{"compound": "As3Ga4N", "space_group": "#121", "method": "DFT (PBE)", "volumetric mass density [g/cm³]": 5.352, "average nearest-neighbor distance [Å]": 2.201, "a [Å]": 5.466, "cell parameter along the c axis [Å]": 10.75, "avg. NN distance at the N site (4 neighbors) [Å]": 2.033}